Computed values

Within r2SCAN meta-GGA, Li6BaPd in Imm2, orthorhombic is found to have a net magnetization of 0.00 μB/atom.